{"compound": "non-crystalline In-Zn oxide of metal composition In:Zn = 2:1", "system": "In atom (bonded to 5 O; to 6 O without the defect; 2.39 Å from the defect) at an O vacancy (charge +2; the missing O was bonded to 3 In; nearest metals In at 2.3 Å, In at 2.3 Å, In at 2.4 Å, Zn at 3.1 Å and In at 3.6 Å)", "method": "r2SCAN meta-GGA", "remark": "not checked against measurements; a learned potential made the glass; without the cell's charged background, about 0.2 eV higher per unit of positive charge; with the core hole its sign may differ", "initial-state In 1s core-level shift (CLS) from the mean In binding energy in the defect-free film [eV]": 0.27, "initial-state chemical shift of the In 1s XPS binding energy from the same atom's defect-free value [eV]": 0.49}
{"compound": "amorphous In-Ga-Zn oxide (In:Ga:Zn = 4:1:1)", "system": "In atom (bonded to 5 O; 3.53 Å from the defect) at an O vacancy holding one H (charge -1; as H on metal; the missing O was bonded to 1 In and 2 Ga; nearest metals Ga at 1.6 Å, In at 1.7 Å, Ga at 2.1 Å, In at 3.5 Å and In at 3.6 Å)", "method": "r2SCAN meta-GGA", "remark": "not checked against measurements; a learned potential made the glass; it may ionize in a larger cell; metals trap two of the electrons, and in HSE06 such forms are almost never as stable as charge +1; without the cell's charged background, about 0.2 eV higher per unit of positive charge; with the core hole its sign may differ", "initial-state In 1s core-level shift (CLS) from the mean In binding energy in the defect-free film [eV]": 0.17, "initial-state chemical shift of the In 1s XPS binding energy from the same atom's defect-free value [eV]": 0.00}
{"compound": "non-crystalline In-Ga oxide of metal composition In:Ga = 2:1", "system": "In atom (bonded to 6 O; 3.59 Å from the defect) at interstitial H (charge +1; as a hydroxyl; nearest metals In at 2.6 Å, In at 2.8 Å, In at 2.8 Å, Ga at 3.3 Å and In at 3.6 Å)", "method": "r2SCAN meta-GGA", "remark": "not checked against measurements; a learned potential made the glass; without the cell's charged background, about 0.2 eV higher per unit of positive charge; with the core hole its sign may differ", "initial-state In 1s core-level shift (CLS) from the mean In binding energy in the defect-free film [eV]": -0.38, "initial-state chemical shift of the In 1s XPS binding energy from the same atom's defect-free value [eV]": -0.21}
{"compound": "amorphous In-Ga-Zn-O (In:Ga:Zn = 5:1:6)", "system": "In atom (bonded to 6 O; 3.94 Å from the defect) at an O vacancy holding one H (charge -1; as H on metal; the missing O was bonded to 4 Zn; nearest metals Zn at 1.8 Å, Zn at 1.9 Å, Zn at 2.1 Å, Zn at 2.1 Å and Ga at 3.5 Å)", "method": "r2SCAN meta-GGA", "remark": "not checked against measurements; a learned potential made the glass; it may ionize in a larger cell; metals trap two of the electrons, and in HSE06 such forms are almost never as stable as charge +1; without the cell's charged background, about 0.2 eV higher per unit of positive charge; with the core hole its sign may differ", "initial-state In 1s core-level shift (CLS) from the mean In binding energy in the defect-free film [eV]": 0.17, "initial-state chemical shift of the In 1s XPS binding energy from the same atom's defect-free value [eV]": -0.27}
{"compound": "non-crystalline In-Zn oxide of metal composition In:Zn = 5:1", "system": "In atom (with a share of the trapped electrons; neighbours O at 2.02, 2.16 and 2.29 Å; nearest metal In at 2.89 Å; 2.79 Å from the defect) at interstitial H (charge -1; as a hydroxyl; nearest metals Zn at 2.6 Å, In at 2.6 Å, In at 2.7 Å, In at 2.8 Å and In at 2.8 Å)", "method": "r2SCAN meta-GGA", "remark": "not checked against measurements; a learned potential made the glass; it may ionize in a larger cell; metals trap two of the electrons, and in HSE06 such forms are almost never as stable as charge +1; includes a lasting rearrangement of the glass; without the cell's charged background, about 0.2 eV higher per unit of positive charge; with the core hole its sign may differ", "initial-state In 1s core-level shift (CLS) from the mean In binding energy in the defect-free film [eV]": 0.51, "initial-state chemical shift of the In 1s XPS binding energy from the same atom's defect-free value [eV]": 0.33}